Computed values

At the DFT-r2SCAN level, MgCd4HgS6 [Cm] shows a mean nearest-neighbour (NN) distance of sulfur for a coordination number of 4 of 2.536 Å.

At the DFT-PBE level, a Ga_Cd center in a sheet of cadmium iodide (CdI2) (site fraction 1/12) shows an IP of 5.35 eV.

According to DFT-PBEsol, a sheet of HfSn3Se6S2 (remark: doubtful: the cell and its end members may not have kept one structure) has a mixing energy relative to isostructural HfSn3Se8 and HfSn3S8 sheets of -0.682 meV/atom.

At the LDA (VWN) level, tantalum diselenide (TaSe2) [P6_3/mmc] shows a density of states N(E) averaged over approximately E_F ± 0.2 eV of 0.835 states/eV per atom.

According to SevenNet-0 (machine-learned potential), Mn2Fe3 [C2/m] has a lowest optical phonon frequency at Γ (imaginary shown as negative) of 118.9 cm^-1.

At the PBE0@PBE level, the (100) surface plane of ordered Si0.5Ge0.5O2 [Cmmm] (d_slab = 12.3 Å) shows a calculated smallest direct gap of 5.073 eV.

According to DFT-PBEsol, ordered ZrPtGe0.5Si0.5 [R3m] (remark: doubtful: it includes the strain energy of another functional's geometry) has an E_f of -1.03 eV per atom.

According to r²SCAN+SOC, a V_C^{0} center (next to 5 Hf and 1 Ti) in ordered Hf1.5Ti0.5CN [P4mm] (32-atom host supercell, chemical potentials taken from the elemental phases) (remark: doubtful: it includes the strain energy of another functional's geometry) has a defect formation energy of 2.25 eV.

According to DFT-PBE, NiBi2 [C2/m] has a Debye temperature from elastic constants of 154.2 K.

According to DFT-PBEsol, a Bi_Pb center in ordered PbS0.5Se0.5 [R-3m] (site fraction 1/14) has a lattice parameter a of 4.246 Å, a lattice constant c of 20.84 Å, a ⟨d⟩ from the doped site to its 6 NNs of 2.903 Å and a change in average atomic volume of -0.395 %.

At the PET-OMat-S (machine-learned potential) level, a V_Ga^{0} center (next to 4 N) in Ga3AlN3As [P3m1] (32-atom host supercell, chemical potentials taken from the elemental phases) shows a defect formation energy of 2.09 eV.

According to DFT-PBE, In substituting for Zr in cubic SrZrO3 [Pm-3m] (1 in 8) has a lattice parameter a of 4.179 Å, a ⟨d⟩ from the doped site to its 6 NNs of 2.131 Å and a change in average atomic volume of 0.568 %.